formula	space group	case	theory	remark	result
ordered Hf0.5Zr0.5O2	Pc, no. 7	C_O–C_O complex, polar o-phase, alternating Hf/Zr (001) layers, q = 0, 4-coordinate O site, defect point group C1	PBEsol at r2SCAN's lattice	-	d(C–C) at the defect 1.368 angstrom
4H-silicon carbide	-	C_i–C_Si complex, 4H structure, net charge -1, Cs-symmetric geometry	HSE06 at r2SCAN's lattice	-	d_min(C–C) at the defect 1.432 angstrom
corundum (aluminum oxide)	-	C_O–C_Al complex, C1 geometry, q = -1	DFT (r2SCAN)	-	d(C–C) at the defect 1.318 angstrom; net μ_spin 0 μB
pristine Pt(111)	-	C atom (in C10H9Ru; bonded to 2 C and Ru, and to Pt of the surface) of the adsorbed product of the step RuCp2 → C10H9Ru* + H* (RuCp2 dissociates at a C-H bond of a ring), surface coverage 0.94 nm⁻²	r2SCAN+rVV10	the program warned about the relaxation's electronic state; the product may have lower forms	length of the C–C bond 1.44 angstrom; C–Ru bond length 2.32 angstrom; C–Pt bond length to the surface 1.95 angstrom; z − z(top heavy atom of the adsorbate-free surface) 2.1 angstrom
monoclinic HfO2	P21/c	C on O's site next to C on O's site, charge +2, at a 3-fold site of O, C1 symmetry	PBEsol at r2SCAN's lattice	-	d(C–C) at the defect 1.259 angstrom
Ru(0001), with a quarter layer of O in hcp hollows (2×2)	-	C atom (in C10H9Ru; bonded to 2 C and Ru, and to 3 Ru of the surface) of the adsorbed product of the step RuCp2 → C10H9Ru* + H* (RuCp2 dissociates at a C-H bond of a ring), coverage 0.99 per nm²	r2SCAN+rVV10	the product may have lower forms	length of the C–C bond 1.47 angstrom; C–Ru bond length 2.19 angstrom; d_min(C_ads–Ru_surf) 2.07 angstrom; longest adsorbate–surface C–Ru bond 2.56 angstrom; z − z(top heavy atom of the adsorbate-free surface) 0.7 angstrom
β-Si3N4	P63/m	C on N's site next to C on Si's site, charge -3, C1 symmetry	RPBE at r2SCAN's lattice	further local modes may be missing	d(C–C) at the defect 1.377 angstrom
β-gallium(III) oxide	-	C_O–C_O complex, charge -1, at a 3-fold site of O, Ci but nearly C2h symmetry	RPBE at r2SCAN's lattice	-	d(C–C) at the defect 1.469 angstrom